BiSc3YTe3 [Amm2]
functional: DFT (r2SCAN)
Y–neighbour distance averaged over the 6 closest atoms: 3.058 angstrom

Al2Sc2YN5 [C2/m]
functional: DFT (r2SCAN)
Y–neighbour distance averaged over the 6 closest atoms: 2.316 angstrom

Y2Zr2O7 [C2/m]
functional: DFT (PBEsol)
Y–neighbour distance averaged over the 6 closest atoms: 2.274 angstrom